Calculated properties

zinc-blende InP (space group F-43m), O on P's site next to O on P's site, charge +1, spin 1/2, about Cs symmetry, nucleus: P with 4 In at 2.55 to 2.58 Å, 6.14 Å from the atom with the most spin by r2SCAN on HSE06 geometries (remark: this charge is never the stable one; the isotropic part lacks core polarization) => isotropic ³¹P hyperfine coupling constant 7.81 MHz, ³¹P anisotropic hyperfine coupling constant b (A∥ = a + 2b) 3.57 MHz
zinc-blende GaP (space group F4̄3m, no. 216), vacancy-H pair (Va(P)–Hᵢ), charge +1, spin 1/2, about Cs symmetry, nucleus: P with 4 Ga at 2.34 to 2.36 Å, 2.34 Å from the atom with the most spin by PBEsol on HSE06 geometries (remark: this charge is never the stable one; the isotropic part lacks core polarization; in a test radical the isotropic part was over 25% off the all-electron value) => isotropic ³¹P hyperfine coupling constant 78.6 MHz, ³¹P anisotropic hyperfine coupling constant b (A∥ = a + 2b) 18.3 MHz